* ZnInGaO4 (indium gallium zinc oxide) (R3m), Nb dopant on a Zn site (NbZn): HSE06 (remark: this charge state isn't settled) d_NN(Nb–O) at q = +3 1.86 Å, Nb off-site displacement, q = +3 0.03 Å